First-principles data

formula	space group	system	method	remark	result
Mg1 Te5 Zn4	No. 119	-	PET-MAD-S 1.6 (machine-learned potential)	-	bulk modulus B 44 GPa
MnFe2Pd	I4/mmm	-	OFR2	not the ground state	net magnetization 2.29 μB per atom
Al3 In1 Sb4	No. 25	-1.6% uniaxial strain along [100]	r2SCAN meta-GGA	-	maximum first-shell bond length around aluminum 2.692 Å; mean transverse normal strain 0.398 %
Hg1 Se1 Si1	No. 31	-	r2SCAN meta-GGA	-	lowest ω$_{opt}$(Γ) (< 0 if imaginary) 21.51 cm^-1
N3 Sc2 Sn1	No. 71	-	DFT (PBEsol)	-	ΔH$_{f}$ -1.14 eV/atom
NaTl3Br4	Cmmm	+3% uniaxial strain along [010]	LAK	-	calculated band gap 2.52 eV
Au1 La1 Pd1 Rh1	No. 47	-	DFT-LDA	-	ΔH$_{f}$ -0.63 eV/atom
C1 Mg1 Sc2	No. 166	-	HSE06 hybrid DFT	without LO-TO splitting	highest phonon wavenumber at q = 0 (without LO–TO splitting) 493 cm^-1